DFT results

r2SCAN+rVV10 gives a free-standing wurtzite (P6_3mc) GaN(0001) slab with 7 cation layers (2×2 cell, 3 pairs of OH⁻ (+ face) and H⁺ (− face), 1 Ga → Al per 35 Å² cell, dopants in the outermost cation plane at the + face) (remark: not checked against measurements) an effective coordination number averaged over Al sites of 4.9, a mean aluminum bond length ⟨d⟩ of 1.924 Å, an average Bader charge on the aluminum atoms of 2.48 e and a mean per-bond change in bond vector at large distances from the dopants of 0.00 Å.